Q: What does r2SCAN give for CoNi6Al (Fm-3m)?
A: The bulk modulus B0 is 209 GPa.